| crystal | symmetry | system | functional | remark | anisotropic ¹⁹³Ir hyperfine constant b (A∥ = a + 2b) [MHz] |
|---|---|---|---|---|---|
| corundum (Al2O3) | - | Ir incorporated on the Al sublattice, charge +3, spin 3/2, about C3 symmetry, nucleus: Ir with 6 O at 1.87 to 1.94 Å, part of the defect and with the most spin | HSE | transition-metal guests' couplings missed their lab check; the orbital term is left out, and may be large; the isotropic part lacks core polarization; in a test radical the isotropic part was over 25% off the all-electron value | 0.02 |
| alpha-quartz O2Si | P3_221, trigonal | Ir interstitial, charge 0, spin 1/2, about C1 symmetry, nucleus: Ir with 2 O at 1.97 to 2.11 Å and 1 Si at 2.25 Å, part of the defect and with the most spin | PBEsol on HSE06 geometries | transition-metal guests' couplings missed their lab check; the orbital term is left out, and may be large; the isotropic part lacks core polarization | -16.1 |